Computed values

| Compound | Symmetry | System | Theory | Electron affinity [eV] |
|---|---|---|---|---|
| ZnBaPF (100) | P4/nmm | 4.2 Å film | GGA-PBE | 2.86 |